Compound	Symmetry	Case	Theory	Remark	Net spin moment of the cell [μB]	Largest spin moment on one atom [μB]
N$_8$Si$_3$Sn$_3$	P$\bar{6}$, No. 174	silicon-site bismuth (BiSi), 1-in-6 replacement	DFT-r2SCAN	doubtful: the k-mesh, or the interpolation on it, may be too coarse	0.333	0.077